Calculated properties

With DFT-r2SCAN, we obtain for orthorhombic Ba2TiSnO6 (space group Pmm2) (+1.6% uniaxial strain along [001]) (remark: doubtful) a mh* (harmonic average over directions) of 1.180 m0. With TPSS, we obtain for monoclinic Cd4HfSnO8 (space group P2/m) (at 7.5 GPa) (remark: doubtful) a mh* (harmonic average over directions) of 2.019 m0. With DFT (LDA), we obtain for monoclinic Al4PAsSb2 (space group Pm) a mh* (harmonic average over directions) of 0.331 m0. Calculations on tetragonal LaYAl2O6 (space group I-42m) (-4.5% uniaxial strain along [001], other dimensions held) with DFT-PBE (remark: doubtful) yield a mh* (harmonic average over directions) of 1.998 m0. Calculations on trigonal BaCaRe2H18 (space group P-3m1) with DFT-PBE yield a mh* (harmonic average over directions) of 0.668 m0. Calculations on cubic ScNiAs (space group F-43m) with DFT-r2SCAN yield a mh* (harmonic average over directions) of 0.272 m0. With DFT-PBE, we obtain for ZrSn3S8 (space group R-3m) a mh* (harmonic average over directions) of 0.889 m0. Calculations on Sn3S2Se4 (space group R3) with PBE+D3(BJ) yield a mh* (harmonic average over directions) of 0.624 m0, a Voigt–Reuss–Hill shear modulus of 20.63 GPa, a Young's modulus (Voigt–Reuss–Hill average) of 51.65 GPa, an elastic constant C11 of 109.3 GPa and an elastic constant C12 of 29.76 GPa. Calculations on NaLiI6O16 (space group P-4) (at 10 GPa) with DFT-r2SCAN (remark: doubtful) yield a mh* (harmonic average over directions) of 1.552 m0. With DFT (LDA), we obtain for monoclinic GeHf5N8 (space group Pm) (remark: doubtful) a mh* (harmonic average over directions) of 1.974 m0. Calculations on Au3Na5O4 (space group I4/mmm) with DFT-PBE (remark: doubtful: the gap is so narrow that the bands may be inverted) yield a mh* (harmonic average over directions) of 2.596 m0. Calculations on TiSi3C4 (space group P3m1) with GFN1-xTB (tight binding) yield a mh* (harmonic average over directions) of 1.326 m0, a Voigt–Reuss–Hill shear modulus of 88.97 GPa, a Young's modulus (Voigt–Reuss–Hill average) of 230.7 GPa, an elastic constant C11 of 356.1 GPa and an elastic constant C12 of 132.1 GPa. With DFT-PBEsol, we obtain for SrBaTi2O6 (space group P4/mmm) (remark: doubtful) a mh* (harmonic average over directions) of 1.150 m0. Calculations on HfSn3S8 (space group R-3m) (+1% biaxial strain in the (0001) plane) with DFT-PBEsol yield a mh* (harmonic average over directions) of 1.009 m0, an elastic strain energy of 1.068 meV/atom and a mean biaxial stress (tension positive) of 0.895 GPa. With DFT-r2SCAN, we obtain for B5P3As2 (space group R3m) (+1% biaxial strain in the (0001) plane) a mh* (harmonic average over directions) of 0.261 m0, an elastic strain energy of 2.918 meV/atom and a mean biaxial stress (tension positive) of 3.971 GPa. With DFT-PBEsol, we obtain for a free-standing 2D crystal of MoO3 (molybdic anhydride) (+1.5% biaxial strain in its plane) a mh* (harmonic average over directions) of 1.225 m0, an elastic strain energy of 3.503 meV/atom and an average in-plane stress σ2D (+ tensile, − compressive) of 2.352 N/m.